[DFT (PBEsol)] Y3TiO6 (No. 146): formation energy = -3.38 eV per atom
[HSE06+D3(BJ)] Zr2NbSe6 (C2/m), sheet, 1 layer (remark: doubtful: it includes the strain energy of another functional's geometry): formation energy = -1.11 eV per atom
[DFT-LDA] BaPdP (No. 109) (remark: doubtful: it includes the strain energy of another functional's geometry): formation energy = -0.93 eV per atom
[r2SCAN meta-GGA] Hf2SnSe6 (No. 12), nanosheet, 1-layer slab (remark: doubtful: it includes the strain energy of another functional's geometry): formation energy = -1.13 eV per atom
[MACE-MPA-0+D3(BJ) (machine-learned potential)] Cd3SeTe2 (No. 9): formation energy = -0.43 eV per atom
[PET-OMat-S (machine-learned potential)] ordered BaSb0.25As0.75 (No. 1): formation energy = -0.96 eV per atom